DFT results

crystal & symmetry & theory & result \\
\hline
Y$_{3}$PBi$_{2}$ & P-3m1 & SevenNet-0 (machine-learned potential) & compression modulus 64 GPa \\
Hf5ZrC2 & C2 & BEEF-vdW & theoretical VBM–CBM gap 0.00 eV \\
KMg$_{4}$Bi$_{3}$ intermetallic & P4/mmm & r2SCAN & cell parameter a 4.763 Å; cell length c 11.27 Å; crystal density 4.958 g/cm³; average nearest-neighbor distance 3.046 Å \\
Mg$_{7}$Se$_{6}$Te & R3m & SevenNet-l3i5 (machine-learned potential) & lowest ω$_{opt}$(Γ) (< 0 if imaginary) 27.38 cm^-1 \\